Q: What does r²SCAN give for an O atom (bonded to 3 In and 1 Zn; 3.42 Å from the defect) at an O vacancy (charge 0; the missing O was bonded to 1 In, 1 Ga and 1 Zn; nearest metals Zn at 2.2 Å, In at 2.2 Å, Ga at 2.6 Å, Zn at 3.2 Å and Zn at 3.3 Å) in low-density a-InGaZnO4 model with ρ = 5.53 g·cm⁻³ (remark: such values missed their lab check; a learned potential made the glass; it may ionize in a larger cell)?
A: The nuclear quadrupole coupling constant C_Q of ¹⁷O is -1.80 MHz and the quadrupole asymmetry parameter η is 0.32.